Computed values

According to r²SCAN with HSE06 band edges, GaAs(110) with a HfW2 overlayer (remark: this method failed its lab check) has an n-type Schottky barrier of 0.48 eV and a p-type Schottky barrier of 0.75 eV.

At the r²SCAN+rVV10 with HSE06 band edges level, a Th(100) (Fm-3m)/C(100) (Fd-3m) Schottky contact (remark: this method failed a lab check: a barrier's change between two metals on one substrate) shows an n-type Schottky barrier of 4.14 eV and a p-type Schottky barrier of 1.17 eV.